Simulation summary

NiIr₂Zn (Cm), 193Ir Mössbauer effect
functional: r2SCAN meta-GGA
site-averaged isomer shift δIS (rel. to Ir metal): 0.33 mm/s

Ca₂Ir₂In₃Ga (Cm), 193Ir Mössbauer effect
functional: r2SCAN meta-GGA
site-averaged isomer shift δIS (rel. to Ir metal): 0.41 mm/s

La2Ir3PdGe4 (P-4m2), 193Ir Mössbauer spectrum
functional: r2SCAN meta-GGA
site-averaged isomer shift δIS (rel. to Ir metal): 0.39 mm/s

NbIr₄Al₅ (P4/mmm), 193Ir Mössbauer effect
functional: r2SCAN meta-GGA
site-averaged isomer shift δIS (rel. to Ir metal): -0.36 mm/s

Ni₂Ru₃Ir₆ (P1̄), 193Ir Mössbauer effect
functional: r2SCAN meta-GGA
site-averaged isomer shift δIS (rel. to Ir metal): 0.64 mm/s

Y₂Ir₅InB₂ (P4/mbm), 193Ir Mössbauer effect
functional: r2SCAN meta-GGA
site-averaged isomer shift δIS (rel. to Ir metal): -0.30 mm/s

Ti₂FeNiIr₂In₂ (P4̄m2), 193Ir Mössbauer effect
functional: r2SCAN meta-GGA
site-averaged isomer shift δIS (rel. to Ir metal): 0.56 mm/s

La2Ir4InGa3 (P-4m2), 193Ir Mössbauer spectrum
functional: r2SCAN meta-GGA
site-averaged isomer shift δIS (rel. to Ir metal): 0.45 mm/s

Ca2Ir2In3Al (Cm), 193Ir Mössbauer spectrum
functional: r2SCAN meta-GGA
site-averaged isomer shift δIS (rel. to Ir metal): 0.58 mm/s

WNi₅Ir₆ (Immm), 193Ir Mössbauer effect
functional: r2SCAN meta-GGA
site-averaged isomer shift δIS (rel. to Ir metal): 0.63 mm/s

Ca₂CoIr₃Ge₄ (P4̄m2), 193Ir Mössbauer effect
functional: r2SCAN meta-GGA
site-averaged isomer shift δIS (rel. to Ir metal): 0.66 mm/s

Y₂Ir₄Ga₃Al (P4̄m2), 193Ir Mössbauer effect
functional: r2SCAN meta-GGA
site-averaged isomer shift δIS (rel. to Ir metal): 0.61 mm/s

La₂Ir₄GeP₃ (P4̄m2), 193Ir Mössbauer effect
functional: r2SCAN meta-GGA
site-averaged isomer shift δIS (rel. to Ir metal): -0.25 mm/s

Mg₂NiIr₃Ge₄ (P4̄m2), 193Ir Mössbauer effect
functional: r2SCAN meta-GGA
site-averaged isomer shift δIS (rel. to Ir metal): 0.50 mm/s

ScIrZn (P6̄2m), 193Ir Mössbauer effect
functional: r2SCAN meta-GGA
site-averaged isomer shift δIS (rel. to Ir metal): 1.03 mm/s

Nb₅Ir₇ (Pmm2), 193Ir Mössbauer effect
functional: r2SCAN meta-GGA
site-averaged isomer shift δIS (rel. to Ir metal): 0.83 mm/s

TaIrS₄ (Pmn2₁), 193Ir Mössbauer effect
functional: r²SCAN+rVV10
site-averaged isomer shift δIS (rel. to Ir metal): -0.35 mm/s

LaIr₄Se₈ (R3̄m), 193Ir Mössbauer effect
functional: r2SCAN meta-GGA
site-averaged isomer shift δIS (rel. to Ir metal): -0.69 mm/s

K₃Ir₂O₆ (R3̄), 193Ir Mössbauer effect
functional: r2SCAN meta-GGA
site-averaged isomer shift δIS (rel. to Ir metal): -0.39 mm/s

SrIr₆Si₄ (P6̄m2), 193Ir Mössbauer effect
functional: r2SCAN meta-GGA
site-averaged isomer shift δIS (rel. to Ir metal): -0.57 mm/s

Y₆Ir₅Au (Cmmm), 193Ir Mössbauer effect
functional: r2SCAN meta-GGA
site-averaged isomer shift δIS (rel. to Ir metal): 1.52 mm/s

Zr2FeIr3Si4 (P-4m2), 193Ir Mössbauer spectrum
functional: r2SCAN meta-GGA
site-averaged isomer shift δIS (rel. to Ir metal): 1.14 mm/s

Nb₂RhIr₅ (Pbam), 193Ir Mössbauer effect
functional: r2SCAN meta-GGA
site-averaged isomer shift δIS (rel. to Ir metal): 0.65 mm/s

TaIr₂ (Cmmm), 193Ir Mössbauer effect
functional: r2SCAN meta-GGA
site-averaged isomer shift δIS (rel. to Ir metal): 0.53 mm/s